RPBE + Boltzmann transport run on HfCo2Si2 in I4/mmm, no. 139 (remark: the same calculation in r2SCAN missed its lab check) finished: phonon-limited resistivity at 673 K (along a) = 53.1 μΩ cm, phonon-limited resistivity at 673 K (along c) = 21.4 μΩ cm, phonon-limited resistivity at 673 K (averaged over directions) = 35.5 μΩ cm
r2SCAN+SOC + Boltzmann transport run on Hf2Si in I4/mcm, no. 140 (remark: the same calculation in r2SCAN missed its lab check) finished: phonon-limited resistivity at 673 K (along a) = 77.6 μΩ cm, phonon-limited resistivity at 673 K (along c) = 30.9 μΩ cm, phonon-limited resistivity at 673 K (averaged over directions) = 51.6 μΩ cm
r2SCAN+SOC + Boltzmann transport run on B19 WIr (remark: the same calculation in r2SCAN missed its lab check) finished: phonon-limited resistivity at 673 K (along a) = 36.3 μΩ cm, phonon-limited resistivity at 673 K (along b) = 30.1 μΩ cm, phonon-limited resistivity at 673 K (along c) = 32.6 μΩ cm, phonon-limited resistivity at 673 K (averaged over directions) = 32.8 μΩ cm
PBEsol + Boltzmann transport run on B19 MoIr in Pmma, no. 51 (remark: the same calculation in r2SCAN missed its lab check) finished: phonon-limited resistivity at 673 K (along a) = 22.4 μΩ cm, phonon-limited resistivity at 673 K (along b) = 23.4 μΩ cm, phonon-limited resistivity at 673 K (along c) = 24.6 μΩ cm, phonon-limited resistivity at 673 K (averaged over directions) = 23.4 μΩ cm